Calculated properties

Task: estimate the HSE06 hybrid DFT result for monoclinic ordered Mg<sub>0.25</sub>Cd<sub>0.75</sub>Te [Cc] (remark: doubtful: it includes the strain energy of another functional's geometry).
Answer: energy relative to the Pm order -0.041 meV/atom